Computed values

## Mg$_{2}$Ge(110) [Fm$\bar{3}$m] on a Zn$_{2}$SnO$_{4}$(100) [Imma] [spinel (110)] substrate
r2SCAN+rVV10 results
work of separation W$_{sep}$: 2.13 J m⁻²
shortest interatomic distance across the interface: 1.98 Å
interface dipole potential: -0.894 eV

## GaN(110) [F$\bar{4}$3m] on an Y$_{2}$O$_{3}$(110) [Ia$\bar{3}$] substrate
r2SCAN+rVV10 results
work of separation W$_{sep}$: 1.63 J m⁻²
shortest interatomic distance across the interface: 1.86 Å
interface dipole potential: 2.18 eV

## Fm-3m Ca(100) on Fm-3m MgO(100)
r2SCAN+rVV10 results
remark: this method failed a lab check: work of separation
work of separation W$_{sep}$: 0.335 J m⁻²

## CuAlO$_{2}$(10$\bar{1}$0) [P6$_{3}$/mmc] on a KZnF$_{3}$(100) [Pm$\bar{3}$m] substrate
r2SCAN+rVV10 results
work of separation W$_{sep}$: 1.05 J m⁻²
shortest interatomic distance across the interface: 1.87 Å
interface dipole potential: 1.21 eV

## Fm-3m Ca(111) on Fm-3m HfO2(111)
r2SCAN+rVV10 results
remark: this method failed a lab check: work of separation
work of separation W$_{sep}$: 0.937 J m⁻²

## 2L-CuAlP$_{2}$Se$_{6}$
r2SCAN+rVV10 results
remark: this method failed a lab check: work of separation
ideal work of separation: 0.283 J m⁻²

## CdF$_{2}$(111) [Fm$\bar{3}$m] on a BN(0001) [P6$_{3}$/mmc] substrate
r2SCAN+rVV10 results
work of separation W$_{sep}$: 0.342 J m⁻²
shortest interatomic distance across the interface: 2.88 Å
interface dipole potential: 0.429 eV

## AgBr(111) [Fm$\bar{3}$m] on a HfS$_{2}$(0001) [P$\bar{3}$m1] substrate
r2SCAN+rVV10 results
work of separation W$_{sep}$: 0.281 J m⁻²
shortest interatomic distance across the interface: 2.59 Å
interface dipole potential: 0.991 eV